First-principles data

We ran HSE06 on RhTaO4 [I41md] and found that its computed lowest direct bandgap is 2.77 eV, its computed energy gap including spin-orbit interaction is 2.73 eV and its computed smallest same-k valence-to-conduction gap with SOC is 2.75 eV.
When Pb4Hf2Nb2O13 [P1] is calculated with r2SCAN, the 4d orbital population per Nb atom (occupied states) is 2.5, the occupied Nb 4d band centre relative to the VBM is -3.49 eV, the 2p orbital population per O atom (occupied states) is 4.9 and the occupied O 2p band centre relative to the VBM is -2.07 eV.